Simulation summary

Q: What does vdW-DF3-opt2 give for ScRh2CoC in P4/mmm?
A: The density of states within about 0.4 eV of the Fermi energy is 0.410 states/eV per atom.

Task: estimate the HSEsol result for a Cd substitutional on Cu (CdCu) (site 1 of 2) in famatinite-type AsCu3Se4 (16.7% Cd) (remark: doubtful: the average over energy may be far from the value at the Fermi level itself, and can even change the other way).
Answer: density of states within about 0.4 eV of the Fermi energy 0.193 states/eV per atom

Task: estimate the DFT (PBEsol) result for Pb substituting for Ge in V5BGe3 in P63/mcm (16.7% Pb).
Answer: density of states within about 0.4 eV of the Fermi energy 0.776 states/eV per atom

Q: What does HSE06 hybrid DFT give for a N substitutional on O (NO) (6-fold site) in IrMgNa2O4 in P2/m (1 in 16)?
A: The density of states within about 0.4 eV of the Fermi energy is 0.004 states/eV per atom, the net μ_spin per cell is 5 μB and the highest spin moment of any atom is 0.744 μB.

Task: estimate the r2SCAN meta-GGA result for a Zr substitutional on Nb (ZrNb) in IrNbSr in P4/nmm (1 in 8).
Answer: density of states within about 0.4 eV of the Fermi energy 0.787 states/eV per atom

Q: What does HSE06 hybrid DFT give for neutral antisite Y on the Zn sublattice (YZn) in AgY4Zn in P4/mmm (24-atom cell)?
A: The density of states within about 0.4 eV of the Fermi energy is 0.965 states/eV per atom.

Task: estimate the HSE06 hybrid DFT result for BCoNi2 in P1.
Answer: density of states within about 0.4 eV of the Fermi energy 0.256 states/eV per atom, spin polarisation in the vicinity of the Fermi level -9.32 % and highest spin moment of any atom 2.140 μB

Task: estimate the r2SCAN meta-GGA result for a Se substitutional on Te (SeTe) (site 1 of 2) in PSnTe2Y4 in P2/m (1 in 8).
Answer: density of states within about 0.4 eV of the Fermi energy 0.288 states/eV per atom

Q: What does optB86b-vdW give for neutral antisite N on the As sublattice (NAs) in AsB3NP in Cm (24-atom cell)?
A: The density of states within about 0.4 eV of the Fermi energy is 0.087 states/eV per atom.

Q: What does DFT (PBEsol) give for Mg3SiGe in Pmc21?
A: The density of states within about 0.4 eV of the Fermi energy is 0.295 states/eV per atom and the alloy formation enthalpy from the P4/mbm parent compounds Mg3Si2 and Mg3Ge2 is 3.354 meV atom⁻¹.

Q: What does rMS-RPBEl give for TiTaV2O6 in R3 (remark: doubtful: the average over energy may be far from the value at the Fermi level itself, and can even change the other way)?
A: The density of states within about 0.4 eV of the Fermi energy is 0.364 states/eV per atom.

Task: estimate the HSE12s result for In3Te3Y10 in P-62m.
Answer: density of states within about 0.4 eV of the Fermi energy 0.610 states/eV per atom